Compound, Symmetry, Method, Result
alpha-molybdenum monoboride, -, r²SCAN, ρλ along the worst axis 14.4 ×10⁻¹⁶ Ω m²
ScRu2Ga, Fm-3m, r²SCAN, V/N 15 Å³ per atom
Tl2PuSe3, P21/m, r2SCAN+rVV10, mean Bader effective charge QB of Tl 0.55 e; mean Bader effective charge QB of Pu 1.79 e; mean Bader effective charge QB of Se -0.96 e
Zr2Pd3, I4/mmm, r²SCAN, bare plasma frequency ωpl 4.11 eV; root-mean-square Fermi velocity 4.48 ×10⁵ m/s; product of electrical resistivity ρ and carrier mean free path λ 14.1 ×10⁻¹⁶ Ω m²; plasma frequency along the direction where it is lowest 3.45 eV; maximum plasma frequency 4.40 eV; best-axis ρλ 12.4 ×10⁻¹⁶ Ω m²
tetragonal Al3IrRh2, P4/mmm, r²SCAN, imaginary part of the dielectric constant due to interband transitions at 0.5 eV 21; imaginary part of the dielectric constant due to interband transitions at 0.75 eV 23; imaginary part of the dielectric constant due to interband transitions at 1 eV 23; imaginary part of the dielectric constant due to interband transitions at 1.25 eV 21; imaginary part of the dielectric constant due to interband transitions at 1.5 eV 18; imaginary part of the dielectric constant due to interband transitions at 2 eV 14
tetragonal PdYAs2, P4/nmm, r²SCAN, number of 4d electrons per yttrium atom in filled states 2.1; number of 4d electrons per palladium atom in filled states 9.3; occupied Pd 4d band center relative to the Fermi level -3.39 eV; number of 4s electrons per arsenic atom in filled states 1.6; occupied As 4s band center relative to the Fermi level -11.15 eV; number of 4p electrons per arsenic atom in filled states 3.5
rhombohedral Zn2Au4CuSc, R-3m, r²SCAN, imaginary part of the dielectric constant due to interband transitions at 3 eV 12; imaginary part of the dielectric constant due to interband transitions at 5 eV 6.2
triclinic CsMoAs2O8, P-1, r2SCAN+U, V/N 17 Å³ per atom